First-principles data

As4S3Sc8 (#12); r2SCAN; second-order elastic constant C11: 200 GPa; second-order elastic constant C12: 32.2 GPa; second-order elastic constant C13: 34.2 GPa; second-order elastic constant C22: 195 GPa; second-order elastic constant C23: 35.8 GPa; second-order elastic constant C33: 192 GPa
Ag2BiCl6K (#146); r2SCAN+rVV10; per-atom electron population of the occupied K(3p) states: 6.0; centroid of the occupied K 3p PDOS (E_VBM = 0): -12.62 eV; per-atom electron population of the occupied Ag(4d) states: 9.9; centroid of the occupied Ag 4d PDOS (E_VBM = 0): -1.91 eV; per-atom electron population of the occupied Bi(6s) states: 2.0; centroid of the occupied Bi 6s PDOS (E_VBM = 0): -9.93 eV
MoNi14W (#123); r2SCAN; DOS at the Fermi level: 0.85 per eV per atom
Mn2NbTa3 (#123); r2SCAN; Mn NQCC (absolute value): 15.9 MHz; highest Mn NQR frequency: 4.76 MHz
C14H11Br2N (#4); r2SCAN+rVV10; second-order elastic constant C46: -1.5 GPa
BSc6Te5 (#12); r2SCAN; second-order elastic constant C44: 38.9 GPa; second-order elastic constant C55: 42.8 GPa; second-order elastic constant C66: 34.1 GPa; second-order elastic constant C15: -4.2 GPa; second-order elastic constant C25: 1.9 GPa; second-order elastic constant C35: -0.3 GPa
Ga14SnZn (#123); r2SCAN; plasma frequency: 10.35 eV; root-mean-square Fermi velocity: 14.6 ×10⁵ m/s; ρ_0 × λ: 7.09 ×10⁻¹⁶ Ω m²; min. plasma freq.: 10.14 eV; largest intraband plasma frequency: 10.77 eV; electrical resistivity times electron mean free path (ρ·λ) for transport along the best axis: 6.56 ×10⁻¹⁶ Ω m²
Nb2VIn (P4/mmm); r2SCAN; λ at the reflectance dip: 570 nm; reflectivity at the dip: 55 %
MgSbTl (#62); r2SCAN+rVV10 shifted to the HSE06 gap; refractive index for 589 nm light polarised parallel to the a-axis: 5.79; refractive index n_b at 589 nm: 5.49; refractive index along the c axis at 589 nm: 5.94
C8H6CrO4 (#2); r2SCAN+rVV10; electron effective mass at 11° from the b axis: 13 m_0; electron effective mass along a direction 12° from [100]: 33 m_0
As3CuIr4La2 (#115); r2SCAN; per-atom electron population of the occupied Cu(3d) states: 9.7; normalized first moment of the occupied Cu 3d projected density of states about E_F: -3.11 eV; per-atom electron population of the occupied As(4s) states: 1.5; normalized first moment of the occupied As 4s projected density of states about E_F: -12.48 eV; per-atom electron population of the occupied As(4p) states: 3.5; normalized first moment of the occupied As 4p projected density of states about E_F: -5.04 eV
Y2Pa2Se7 (Imm2); r2SCAN; average Bader volume of Y: 15.2 Å3; average Bader volume of Pa: 20.4 Å3; average Bader volume of Se: 28.4 Å3
Sc3Pt2Ag3 (P-62m); r2SCAN; density of states at the Fermi energy including spin-orbit interaction: 0.72 per eV per atom
AgMg2Sc (#216); r2SCAN; Bader partial charge averaged over Sc sites: 1.28 e; Bader partial charge averaged over Mg sites: 0.94 e; Bader partial charge averaged over Ag sites: -3.15 e
BiCZr2 (#160); r2SCAN; interband part of Im ε(ω) at a photon energy of 0.5 eV: 58; interband part of Im ε(ω) at a photon energy of 0.75 eV: 38; interband part of Im ε(ω) at a photon energy of 1 eV: 28; interband part of Im ε(ω) at a photon energy of 1.25 eV: 22; interband part of Im ε(ω) at a photon energy of 1.5 eV: 17; interband part of Im ε(ω) at a photon energy of 2 eV: 17
Hf2Ni6Ga (P-3m1); r2SCAN; density of states at the Fermi energy including spin-orbit interaction: 0.47 per eV per atom
Mn3O16Sb2Ti3 (#1); r2SCAN+U; pressure derivative of the band gap: -17.5 meV/GPa; calculated bandgap volume deformation potential α_V: 2.26 eV; calculated dE_g^dir/d ln V: 2.01 eV; d(log moment)/d(log volume): 0.26; inverse volume compressibility: 129 GPa
GeHf2Sb3 (#115); r2SCAN; absorption cross section per unit volume of a small sphere in water from 400 to 700 nm: 10 μm²/μm³; absorption cross section per unit volume of a small sphere in water from 700 to 1350 nm: 4.4 μm²/μm³
BrCl4In5 (#87); r2SCAN+rVV10 shifted to the HSE06 gap; long-wavelength refractive index: 2.36; high-frequency dielectric constant: 5.58; n(589 nm): 2.64; birefringence in the long-wavelength limit: 0.033; Δn at 589 nm: 0.106; absorption threshold for vertical transitions at α = 1 μm⁻¹: 1.77 eV
C12H11ClO (Cc); r2SCAN+rVV10; effective mass of electrons at an angle of 13° to the normal of the (100) plane: 1.4 m_0; effective mass m_n* for electrons 13° away from the c axis: 2.8 m_0; effective electron mass in the b direction: 7.7 m_0
Al2CGe2La2 (#12); r2SCAN; absorption cross section per unit volume of a small sphere in water from 400 to 700 nm: 9.4 μm²/μm³; absorption cross section per unit volume of a small sphere in water from 700 to 1350 nm: 3.1 μm²/μm³
KTlCu2Cl4 (I222); r2SCAN+rVV10; calculated smallest direct gap: 3.13 eV; calculated E_gap with SO coupling: 2.35 eV
Fe2O6Rh (#136); HSE06; largest sphere-integrated Fe moment magnitude: 3.73 μB; largest sphere-integrated Rh moment magnitude: 0.78 μB
CsO6OsPa (#74); r2SCAN; atomic volume: 17.4 Å³/atom